crystal & theory & VBO (WS2 − Ba2HfS4) [eV] & CBO (WS2 − Ba2HfS4) [eV] \\
\hline
P63/mmc WS2(0001) on I4/mmm Ba2HfS4(110) & r2SCAN+rVV10 with HSE06 band edges & 0.69 & 0.57 \\